Simulation summary

| Crystal | Case | Functional | Remark | Energy barrier for copper-vacancy migration parallel to [-101] [eV] | Energy barrier for copper-vacancy migration parallel to [1-21] [eV] |
|---|---|---|---|---|---|
| Cu self-diffusion along the coincidence interface of Cu(111) with O-terminated α-Al2O3(0001) | 13:4 surface unit cells, twist angle 13.9°, in-plane strain in Al2O3 of -4.2% and -4.2% | PBEsol | the same calculation in r2SCAN missed its lab check; an idealized interface; may depend on the cell's width; not relaxed in its magnetic state | 0.64 | 0.64 |